Simulation summary

With DFT-r2SCAN, we obtain for substitutional Ti on the Y site in YScCu$_{2}$Te$_{4}$ (yttrium scandium copper telluride) (P2/m, monoclinic) (1 out of 4) a lattice parameter a of 6.847 Å, a b lattice parameter of 4.237 Å, a lattice constant c of 7.378 Å, an average of the 6 shortest interatomic distances from the doping site of 2.906 Å and an atomic volume change ΔΩ/Ω$_{0}$ of -2.189 %.

With DFT (LDA), we obtain for a neutral Sn vacancy (site 3 of 3) in Sn5HgSe6 (C2/m) (36-atom cell, from the pure elements) an energy of formation of 0.67 eV.

Calculations on substitutional N on the C site (6-fold site) in chrome carbide (Cr$_{3}$C$_{2}$) (Cmcm, orthorhombic) (1 out of 12) with r2SCAN+rVV10 yield a ΔE$_{sub}$ of -1.04 eV.

Calculations on substitutional S on the Cl site (4-fold site) in potassium trichloride (KCl$_{3}$) (P$\bar{1}$, triclinic) (1 out of 24) with DFT-PBEsol yield a ΔE$_{sub}$ of 1.34 eV.